First-principles data

SnMnBO4 (Pnma) / r²SCAN / largest spin moment on one atom 3.770 μB